[DFT (r2SCAN)] nickel disilicide (Fm-3m), vacancy-mediated Mo diffusion, replacing nickel, with a nickel-site vacancy as its partner (remark: not checked against measurements; an upper bound; activation energies built on it missed their lab check): migration barrier in all three dimensions = 3.50 eV, energy of the highest solute–vacancy exchange transition state above the lowest-energy solute–vacancy pair = 3.18 eV
[rev-vdW-DF2] CO2 adsorbed on Ru(10-15) precovered with 8.9 CO per nm², 1.35 nm² cell (remark: the layer rearranges into a higher form than its reference, and a lower one may exist; the search may have missed a lower arrangement of the layer): q_ads (Bader) = -0.89 e, Δφ on adsorption = -0.02 eV, maximum harmonic vibrational wavenumber of the adsorbate = 1349 1/cm
[r2SCAN+rVV10] α-quartz SiO2(0001) with 9.7 F per nm², etch step (*O)SiF3 + *Si-F → *O-*Si + SiF4(g) (SiF4 leaving, with a neighbour's F; once the site has reacted with 1 HF), 1.44 nm² cell: ZPE correction to the activation barrier = -0.01 eV, ZPVE correction to the reaction energy with the products desorbed and separated = -0.04 eV
[HSE06 on r2SCAN geometries] In-Ga-Zn oxide (amorphous, 1:2:1 metal atomic ratio), Ga atom (bonded to 4 O at 1.82 to 1.88 Å), pristine structure from quench run 5 (remark: such values missed their lab check; a learned potential made the glass): C_Q(⁷¹Ga) = 16.8 MHz
[DFT (r2SCAN)] NbN (P-6m2), Be migration by the vacancy mechanism, on N's site, paired with a vacancy of N (remark: this method missed its lab check): activation energy of diffusion at a fixed vacancy concentration = 2.85 eV
[hybrid DFT (HSE06)] tetragonal SrTiO3 (I4/mcm), Mg on Ti's site next to a vacancy of O, charge +1, spin 1/2, on the O site with 4 Sr and 2 Ti at a mean 2.49 Å, about C1 symmetry, nucleus: O with 2 Ti at 1.95 to 2.23 Å and 3 Sr at 2.63 to 2.89 Å, with the most spin, mean of 2 alike (remark: this charge is never the stable one; some of the distortion may be the host's own): isotropic ¹⁷O HFCC = -47.4 MHz, anisotropic ¹⁷O hyperfine coupling constant b (A∥ = a + 2b) = -75.1 MHz, oxygen-17 quadrupole coupling constant (QCC) = -7.47 MHz, asymmetry parameter η = 0.23, local spin population from Voronoi analysis = 0.474 electrons, atomic s spin population ρs (PAW sphere) = 0.009 electrons
[r2SCAN molecular dynamics] bare Mo(110) surface, one impact of a neutral 25 eV Cl atom, at normal incidence, aiming point 0.1 Å from the highest Mo atom, line of incidence 0.10 Å from surface Mo and 1.47 Å from Mo at a depth of 2.1 Å, substrate at 0 K, depths relative to the highest substrate atom, positive into the substrate (remark: one trajectory, not a mean): ΔE_pot at 0.7 fs = -2.01 eV, ΔE_pot at 5.9 fs = -3.07 eV, ΔE_pot at 11 fs = -3.60 eV, ΔE_pot at 16.2 fs = 5.56 eV, ΔE_pot at 20.4 fs = 18.48 eV, ΔE_pot at 28.6 fs = -1.56 eV
[r2SCAN + T-matrix and Boltzmann transport] zinc-blende gallium arsenide (F-43m), interstitial Ti atom (Ti_i), charge state +1, 3 unpaired electrons, free-carrier scattering neglected, defect concentration 1 × 10²⁰ cm⁻³ (remark: this method missed its lab check on dopants that give free carriers; the defect's scattering is probably a little low; leaves out scattering by the defect's spin or reorientation): average defect scattering rate of 0.5 THz phonons from the force-constant difference alone = 0.015 ns⁻¹, average defect scattering rate of 1 THz phonons from the force-constant difference alone = 0.30 ns⁻¹, average defect scattering rate of 1.5 THz phonons from the force-constant difference alone = 2.8 ns⁻¹, average defect scattering rate of 2 THz phonons from the force-constant difference alone = 41 ns⁻¹, average defect scattering rate of 3 THz phonons from the force-constant difference alone = 84 ns⁻¹, average defect scattering rate of 4 THz phonons from the force-constant difference alone = 36 ns⁻¹
[DFT (r2SCAN)] dimolybdenum carbide (Pbcn), ζ-Fe2N-type (a < c < b), shear on the (010) plane in the [001] direction, all other stress components relaxed (remark: past the first instability in r2SCAN): lowest zone-center optical phonon frequency at 21% shear strain (negative if imaginary) = 2.54 THz
[RPBE] Ti segregated at the fcc Al Σ5 (210)[001] symmetric tilt GB, solute coverage of 1.12 nm⁻² (remark: the same calculation in r2SCAN missed its lab check): lowest segregation energy E_seg,min with respect to the most stable solute site in bulk Al (negative if bound) = -0.12 eV
[RPBE on r2SCAN geometries] diniobium nitride (P-31m), vacancy-mediated Rh diffusion, replacing niobium, with a niobium-site vacancy as its partner (remark: the same calculation in r2SCAN missed its lab check): activation energy of diffusion at a fixed vacancy concentration = 2.38 eV
[r2SCAN ΔSCF] amorphous InGaO_x (In/Ga = 1/5), Ga atom (with a share of the trapped electrons; neighbours O at 1.91, 1.99 and 2.03 Å; H at 1.72 Å; nearest metal In at 2.75 Å; 1.72 Å from the defect) at an O vacancy holding one H (charge -1; as H on metal; the missing O was bonded to 1 In and 2 Ga; nearest metals In at 1.9 Å, Ga at 2.0 Å, Ga at 2.8 Å, Ga at 3.5 Å and Ga at 3.6 Å) (remark: not checked against measurements; a learned potential made the glass; it may ionize in a larger cell; metals trap two of the electrons, and in HSE06 such forms are almost never as stable as charge +1; without the cell's charged background, about 0.2 eV higher per unit of positive charge): Ga 2p chemical shift in binding energy, referenced to the average of all Ga sites in the defect-free film = -0.70 eV